DFT (r2SCAN) predicts that Zr$_{4}$BN$_{3}$ (Cmmm) has a magnetic moment of 0.00 μ_B/atom.
r²SCAN+rVV10 predicts that ordered Ta$_{0.5}$Nb$_{2.5}$C$_{2}$ (11$\bar{1}$) (C2/m) has a surface formation energy of 2.95 J m-2.
DFT (r2SCAN) gives BaTa$_{6}$O$_{16}$ (Cm) a density of 8.12 g cm⁻³ and a cohesion energy of 7.30 eV/atom.
DFT (r2SCAN) gives PbCl2-type CaF$_{2}$ (010) a surface formation energy of 0.74 J m-2. Experimentally, CaF2 (Fm-3m) has a surface energy of 0.45 J/m² (298 K).
DFT (r2SCAN) gives a F interstitial in bixbyite In$_{2}$O$_{3}$ (remark: may include the filling of a band) a binding energy for single-F insertion of 0.34 eV.
hybrid DFT (HSE06) predicts that Nd3TaO7 (C2221) (remark: 4f levels left out) has a theoretical E$_{g}$ (direct) of 5.37 eV and a theoretical SOC-corrected band gap of 5.02 eV.
DFT (r2SCAN) predicts that CeRhSi$_{3}$ (I4mm) has an elastic shear modulus of 65 GPa and a Young's modulus (Y) of 165 GPa.
DFT (r2SCAN) gives Li6WN4 (P42/nmc) a mean atomic volume of 9.9 A^3/atom.
G0W0 with spin-orbit coupling predicts that YAl$_{7}$N$_{8}$ (Cm) has a theoretical band gap E$_{g}$ of 5.04 eV.
DFT (r2SCAN) predicts that Hf$_{3}$SnO$_{8}$ (P2) has a self-trapped hole level depth of 1.96 eV, an energy gain upon hole self-trapping of 0.74 eV and an O-centered hole polaron level depth of 1.96 eV.
a hydrogen-like model (on r²SCAN's band mass) predicts that a Mg interstitial in ZB GaAs (remark: a hydrogen-like estimate) has an E$_{C}$ − E$_{D}$ (DD-RSH-CAM) of 0.01 eV and a depth of the deepest CTL from the closest band edge (DD-RSH-CAM functional) of 0.02 eV.
the study of doping limits (r²SCAN+rVV10, against HSE06's band edges) predicts that CaTeO$_{4}$ (Pbcn) has a lowest Fermi level attainable by p-type doping, referenced to the VBM of 1.63 eV.